At the r2SCAN meta-GGA level, ordered Mg0.75Zn0.25O (P4/mmm, tetragonal) (-3% uniaxial strain along [100]) shows a cell volume per atom of 9.2 A^3/atom.
According to PET-OMat-S (machine-learned potential), TiAu3 intermetallic (P4/mmm, tetragonal) has a stiffness matrix element C44 of 42.46 GPa, a ν_VRH of 0.395, an isotropic aggregate V_P of 3.428 km s⁻¹, a S-wave velocity of the polycrystalline material of 1.429 km s⁻¹ and a Debye temperature Θ_D from the average sound velocity of 185.0 K.
At the DFT (PBEsol) level, thallium scandium sulfide (TlScS2) (P63/mmc, hexagonal) shows a cell volume per atom of 22.1 A^3/atom.
At the HSE06 hybrid DFT level, calcium hafnium nitride (CaHfN2) (I-42d, tetragonal) shows a calculated VBM–CBM gap of 3.55 eV.
At the HSE06 hybrid DFT level, Ba10CaLa intermetallic (I4/mmm, tetragonal) (-2% biaxial strain in the (100) plane) shows a cell volume per atom of 60.8 A^3/atom.
At the DFT (PBEsol) level, Cs2Ga2As2O (C2/m, monoclinic) (+4.5% shear strain between [100] and [010]) (remark: without LO-TO splitting) shows a highest optical phonon frequency at Γ of 616 cm⁻¹.
At the BEEF-vdW level, ordered HgBr1.5I0.5 (Cm, monoclinic) shows a calculated min. direct gap of 2.053 eV.
At the DFT (PBEsol) level, dysprosium nickel bismuth antimonide (Dy4Ni4BiSb3) (P-43m, cubic) shows a cell volume per atom of 20.8 A^3/atom.
According to DFT-LDA, ordered In0.5Ga0.5Sn (P4/mmm, tetragonal) (remark: doubtful: it relaxed to a cell whose proportions differ from the given one's by over 8%) has a formation energy of 0.03 eV per atom.
At the DFT (PBEsol) level, Mg2HgCd3S3Te3 (P31m) shows a G_Hill of 13.93 GPa, a Young's modulus (Voigt–Reuss–Hill average) of 38.03 GPa, a maximum zone-centre vibrational frequency of the computational cell of 350.7 cm⁻¹, a MgCdSTe–HgCdSTe mixing energy (P3m1 endmembers as reference) of 0.448 meV per atom, a ν_VRH of 0.365 and an isotropic aggregate V_P of 3.580 km s⁻¹.
According to DFT (PBEsol), LiCa2PO (P4/mmm) has a formation energy of -1.81 eV per atom.
At the DSH level, Lu3ScS8 (P1) (on the lattice of YLu3S8) shows a calculated VBM–CBM gap of 3.17 eV.
At the SevenNet-l3i5 (machine-learned potential) level, SnGeSi (P3m1) (-2% biaxial strain in the (0001) plane) shows an E_strain of 6.833 meV per atom and a mean biaxial stress (tension positive) of -2.185 GPa.
According to HISS, Hf2V2CN3 (Cmmm) has a calculated VBM–CBM gap of 0.00 eV.
At the r²SCAN+SOC level, vanadium tungsten aluminum carbide (V3WAl2C2) (P3m1, trigonal) shows an electronic density of states near the Fermi level (within about 0.2 eV) of 0.531 states/eV per atom.
At the GAM level, SrZrAu2Zn2 (P-3m1) shows a cell volume per atom of 22.9 A^3/atom.